Calculations on glassy Si0.59Ca0.41O1.216N0.249 with r²SCAN with HSE06's shift (remark: a learned potential made the glass) yield a calculated Tauc gap energy E_T of 5.61 eV and a n (λ = 633 nm) of 1.696.
With DFT (r2SCAN), we obtain for glassy (ZnO)0.674(ZrO2)0.29(Ga2O3)0.036 (remark: a learned potential made the glass) a DC dielectric constant of 16.8.
Calculations on amorphous Ge40Te43S17 with r²SCAN with HSE06's shift (remark: a learned potential made the glass) yield a n (λ = 1550 nm) of 3.883.
Calculations on glassy (TiO2)0.81(La2O3)0.19 with r²SCAN+rVV10 (remark: a learned potential made the glass) yield a density of 4.928 g/cc, a Young modulus of 108 GPa, a mean cation coordination number of 6.48, an average distance between bonded atoms of 2.187 angstrom and an E_form of -3.51 eV atom⁻¹.